Simulation summary

## Ca2Pd4GaSn3 (P-4m2)
r2SCAN meta-GGA results
width of hyperbolic range: 0.00 eV
mean interband ε2 from 800 to 2500 nm: 35

## Fe2Nb2O7 (C2/m, #12)
r2SCAN+U results
mean Bader charge (Fe): 1.53 e
mean Bader charge (Nb): 2.79 e
mean Bader charge (O): -1.23 e

## Li5Fe3O2F10 (P1)
r2SCAN+U results
nearest neighbours (Fe–O): 1.83 Å
nearest neighbours (Li–F): 1.85 Å
nearest neighbours (Fe–F): 1.88 Å
nearest neighbours (Li–O): 1.93 Å

## Au2Bi2K3Rb (Pm, #6)
r2SCAN+rVV10 results
electrons per atom (filled shells, Rb 4p): 6.0
band centre from the valence band top (filled shells, Rb 4p): -12.09 eV
electrons per atom (filled shells, K 3p): 6.0
band centre from the valence band top (filled shells, K 3p): -14.86 eV
electrons per atom (filled shells, Au 5d): 9.8
band centre from the valence band top (filled shells, Au 5d): -3.60 eV